First-principles data

Crystal & Case & Functional & Remark & Isotropic La-139 hyperfine coupling constant of the atom with the largest spin density, charge state 0 [MHz] \\
\hline
interstitial H near the interface of amorphous La2O3 on amorphous SiO2 & 5.5 Å into the amorphous La2O3 from interface 1, bonded to 1 La + 1 O at charge +2, bonded to 4 La at charge -1 & HSE06 & one site in one model; the H stays a proton, with its electrons on the stack's own atoms; this method missed its lab check & 512.1 \\